A H–H defect pair (H<sub>i</sub>–H<sub>i</sub>) in α-Al<sub>2</sub>O<sub>3</sub> [R-3c, No. 167] was studied in HSE06, where its binding energy E<sub>b</sub> (positive means attraction) for E<sub>F</sub> at midgap equals 0.32 eV, its binding energy E<sub>b</sub> (positive means attraction) for E<sub>F</sub> at the CBM equals -0.25 eV and its binding energy E<sub>b</sub> (positive means attraction) for neutral defects equals 4.20 eV. Within HSE06, a random solid solution of Bi<sub>1.8</sub>Sb<sub>0.2</sub>Te<sub>3</sub> [R-3m, No. 166] is found to have an energy of the lowest conduction band near the k-point (0, 0.07, 1.04) above the valence-band top of 1.01 eV, a gap from the valence-band maximum to the conduction-band edge at zone-boundary k = (0.5, 0, 0.5) of 1.10 eV and an energy of the lowest conduction band near the k-point (0.07, 0.07, 0) above the valence-band top of 1.13 eV. the Ba<sub>8</sub>Pt<sub>5</sub> (0 1 0) surface [Amm2, No. 38] (Pt termination above Ba) was studied in r2SCAN, where its workfunction equals 2.20 eV. Within r2SCAN, the SrTa<sub>2</sub>O<sub>6</sub> (1 0 -1) surface [C2/m, No. 12] (O termination above O and Ta) is found to have an energy of filled surface states above the top of the valence band of 0.78 eV and an isotropic part of the surface stress tensor (positive for tension) of 1.8 N/m. C migration by the interstitial mechanism in HfSiO4 (zircon-type, charge -2) was studied in HSE06 (remark: this method missed its lab check), where its diffusion barrier along [1 0 0] equals 1.37 eV. Within r2SCAN, the rock salt HoSe (1 1 1) surface (Se termination above Ho) is found to have a workfunction of 4.92 eV. A random solid solution of Ga<sub>0.889</sub>Al<sub>0.111</sub>Sb [F-43m, No. 216] was studied in r²SCAN+rVV10, where its average first-neighbour Ga–Sb interatomic distance equals 2.64 angstrom and its average first-neighbour Al–Sb interatomic distance equals 2.66 angstrom. A missing Ti atom (v<sub>Ti</sub>) in Ti<sub>2</sub>Rh<sub>2</sub>SbAs [Pm, No. 6] (1b site (0.63, 0.5, 0.88), under growth conditions most favorable to the defect) was studied in r²SCAN with HSE06 band edges (remark: further charges may be stable), where its defect formation energy at the valence band maximum (q = +2) equals 1.45 eV, its defect formation energy at the valence band maximum (q = +1) equals 1.76 eV, its defect formation energy at the valence band maximum (q = 0) equals 2.14 eV, its defect formation energy at the valence band maximum (q = -1) equals 2.59 eV, its defect formation energy at the valence band maximum (q = -2) equals 3.07 eV and its defect formation energy at the valence band maximum (q = -3) equals 3.62 eV. Within r²SCAN with HSE06 band edges, Zr at the Nd position (Zr<sub>Nd</sub>) in Nd(IO<sub>3</sub>)<sub>3</sub> [P2<sub>1</sub>/c, No. 14] (remark: 4f levels left out) is found to have a trap level E<sub>t</sub> − E<sub>v</sub> (+/-) of 3.18 eV and a trap depth E<sub>c</sub> − E<sub>t</sub> (+/-) of 1.72 eV. An O–S defect pair (O<sub>P</sub>–S<sub>P</sub>) in InP was studied in r2SCAN, where its metastable trap level E<sub>t</sub> − E<sub>v</sub> (2+/+) equals 0.60 eV. Within r²SCAN with HSE06 band edges, Ni on Cu's site in CuAlCl4 [P-42c] is found to have a trap level E<sub>t</sub> − E<sub>v</sub> (+/0) of 1.28 eV, a trap depth E<sub>c</sub> − E<sub>t</sub> (+/0) of 3.21 eV, a trap level E<sub>t</sub> − E<sub>v</sub> (0/-) of 3.38 eV and a trap depth E<sub>c</sub> − E<sub>t</sub> (0/-) of 1.11 eV. Within HSE06, a C–Mg defect pair (C<sub>O</sub>–Mg<sub>Zr</sub>) in monoclinic ZrO<sub>2</sub> is found to have a binding energy E<sub>b</sub> (positive means attraction) for E<sub>F</sub> at midgap of 3.26 eV, a binding energy E<sub>b</sub> (positive means attraction) for E<sub>F</sub> at the CBM of -1.26 eV and a binding energy E<sub>b</sub> (positive means attraction) for neutral defects of 4.93 eV.